Calculated properties

crystal  case  functional  remark  nuclear quadrupole coupling constant C_Q of ¹⁷O [MHz]  asymmetry parameter η of the electric field gradient tensor
amorphous oxide of Ga and Zn in the atomic ratio 1:2  O atom (bonded to 1 Ga and 3 Zn; 2.61 Å from the defect) at interstitial H (charge -1; as a hydroxyl; nearest metals Zn at 2.2 Å, Zn at 2.4 Å, Zn at 2.4 Å, Zn at 2.4 Å and Zn at 2.7 Å)  r²SCAN  such values missed their lab check; a learned potential made the glass; metals trap two of the electrons, and in HSE06 such forms are almost never as stable as charge +1; includes a lasting rearrangement of the glass  2.71  0.80